cubic intermetallic CsBa (#221) by PBE → density of states within about 0.4 eV of the Fermi level 1.229 states/eV per atom, shear modulus (Hill average) 8.19 GPa, Young's modulus (Hill average) 18.86 GPa, energy of mixing from Ba and Cs in the Im-3m structure 238.4 meV/atom, Poisson's ratio (Hill average) 0.151, longitudinal speed of sound in a polycrystal 2.425 km/s